Simulation summary

Q: What does r2SCAN+rVV10 give for wurtzite GaN co-doped with Zn (16.7% of cation sites) and Ti (16.7% of cation sites) ((0001) film at 0% biaxial strain, one quasi-random Ga32Zn8Ti8N48 cell)?
A: The average bond length l<sub>av</sub> of Ti is 1.924 Å.

Q: What does r2SCAN+rVV10 give for rutile TiO2 with 1 Ga for Ti and 1 P for Ti in 16 formula units (lowest arrangement found, stress-free, space group P1) (remark: not checked against measurements; the rutile cell can't hold a distortion that may lower it)?
A: The mean distance between titanium and its coordinating neighbours is 1.940 Å, the minimum bond length around Ti is 1.733 Å, the ECN of Ti is 5.6, the largest deviation of Ti from its ideal lattice site is 0.24 Å, the mean distance between phosphorus and its coordinating neighbours is 1.557 Å and the minimum bond length around P is 1.552 Å.

Task: estimate the r2SCAN+rVV10 result for (Zn + Sb)-doped rutile TiO<sub>2</sub> (12-f.u. cell, Ti sites substituted with 2 Zn and 4 Sb) (lowest arrangement found, stress-free, space group Cmmm) (remark: not checked against measurements).
Answer: mean distance between titanium and its coordinating neighbours 1.946 Å, minimum bond length around Ti 1.871 Å, ECN of Ti 5.6, largest deviation of Ti from its ideal lattice site 0.10 Å, mean distance between antimony and its coordinating neighbours 1.980 Å and minimum bond length around Sb 1.934 Å

Task: estimate the r2SCAN+rVV10 result for α-PbO<sub>2</sub>-structured TiO<sub>2</sub> with 1 Bi_Ti and 1 Ta_Ti substitutions in 16 formula units (lowest arrangement found, stress-free, space group P1) (remark: not checked against measurements; the α-PbO2-type cell's phonons weren't tested).
Answer: mean distance between titanium and its coordinating neighbours 1.941 Å, ECN of Ti 5.4, mean distance between tantalum and its coordinating neighbours 1.983 Å, ECN of Ta 5.6, mean distance between bismuth and its coordinating neighbours 2.257 Å and ECN of Bi 5.9

Task: estimate the r2SCAN+rVV10 result for a (100) superlattice of anatase TiO2 and HfO2 (2 and 2 cation planes in turn, stress-free, space group Pmna) (remark: not checked against measurements; functionals give different space groups).
Answer: mean distance between titanium and its coordinating neighbours 1.966 Å, minimum bond length around Ti 1.873 Å, ECN of Ti 5.7, largest deviation of Ti from its ideal lattice site 0.09 Å, mean distance between hafnium and its coordinating neighbours 2.051 Å and minimum bond length around Hf 2.016 Å

Task: estimate the r2SCAN+rVV10 result for La/K co-doped perovskite CaTiO<sub>3</sub> (1 La_Ca + 1 K_Ca per 8 f.u.) (lowest arrangement found, stress-free, space group R3) (remark: not checked against measurements).
Answer: mean distance between titanium and its coordinating neighbours 1.942 Å, minimum bond length around Ti 1.859 Å, ECN of Ti 5.7, largest deviation of Ti from its ideal lattice site 0.15 Å and largest deviation of O from its ideal lattice site 0.41 Å

Q: What does r2SCAN+rVV10 give for lanthanum- and vanadium-doped TiO<sub>2</sub> anatase (1 La and 1 V in place of titanium in 16 formula units) (lowest arrangement found, stress-free, space group P1) (remark: not checked against measurements)?
A: The mean distance between titanium and its coordinating neighbours is 1.943 Å, the ECN of Ti is 5.7, the mean distance between vanadium and its coordinating neighbours is 1.783 Å, the ECN of V is 4.4, the mean distance between lanthanum and its coordinating neighbours is 2.311 Å and the ECN of La is 5.7.